When CaNiAs2 in I4/mmm is calculated with DFT-r2SCAN, the width of the hyperbolic region is 0.28 eV and the average imaginary part of the interband relative permittivity (800–2500 nm) is 33.
When Sr2Ca2Mg in I4/mmm is calculated with DFT-r2SCAN, the real part ε1 of the complex permittivity for 633 nm light is -5.8 and the imaginary dielectric function ε2(633 nm) is 4.3.
When YIrSi in P21/c is calculated with DFT-r2SCAN, the average imaginary part of the interband relative permittivity (800–2500 nm) is 21.
When NaEuPd2Sn4 in Amm2 is calculated with DFT-r2SCAN, the formation energy is -0.57 eV atom⁻¹.